Simulation summary

Compound & Symmetry & Case & Method & Ionization potential (IP) [eV] \\
\hline
Pd2Se3 & Cmcm & sheet, 3 layers & TASK & 4.82 \\
monoclinic InAl$_2$As$_3$(0 1 0) surface & Cc & 12.3 Å film & DFT (PBEsol) & 5.19 \\
trigonal Pb$_2$CdSe$_3$(10$\bar{1}$0) surface & P$\bar{3}$m1 & 10.9 Å film & HSE12 & 5.39 \\
orthorhombic Ca$_2$PN$_3$(0 0 1) surface & Cmce & 16.8 Å film & DFT-LDA & 4.45 \\